DFT results

1. CaHfV2O8 (I-4m2): r²SCAN energy spacing of the two uppermost valence bands 0.13 eV
2. RbHoSnBr6 (P312): r2SCAN+rVV10 energy spacing of the two uppermost valence bands 1.09 eV
3. CsCaPmBr6 (P-31c): r2SCAN+rVV10 energy spacing of the two uppermost valence bands 0.00 eV
4. C26H32N4O8Zn (P-1): r2SCAN+rVV10 energy spacing of the two uppermost valence bands 0.90 eV
5. CsLiCeBr6 (P-31c): r2SCAN+rVV10 energy spacing of the two uppermost valence bands 0.00 eV
6. Sc3Al5O12 (Ia-3d): r²SCAN energy spacing of the two uppermost valence bands 0.00 eV
7. C8H8O4F2 (P-1): r2SCAN+rVV10 energy spacing of the two uppermost valence bands 0.94 eV
8. Hg2CdZnS4 (I-42m): r²SCAN energy spacing of the two uppermost valence bands 0.00 eV
9. C3H3O3N3 (C2/c): r2SCAN+rVV10 energy spacing of the two uppermost valence bands 0.00 eV
10. NaSr3Y(PO4)3F (P-3): r²SCAN energy spacing of the two uppermost valence bands 0.00 eV
11. KTl2Rh3F12 (R-3m): r²SCAN energy spacing of the two uppermost valence bands 0.03 eV
12. Al2TeO6 (Pnnm): r²SCAN energy spacing of the two uppermost valence bands 0.35 eV
13. KCeBr5 (C2/c): r2SCAN+rVV10 energy spacing of the two uppermost valence bands 0.02 eV
14. Rb3Tl3SnO8 (R-3m): r²SCAN energy spacing of the two uppermost valence bands 0.03 eV
15. Ba4PbZr3O12 (Im-3m): r²SCAN energy spacing of the two uppermost valence bands 0.00 eV
16. TbScO3 (Pnma): r²SCAN energy spacing of the two uppermost valence bands 0.04 eV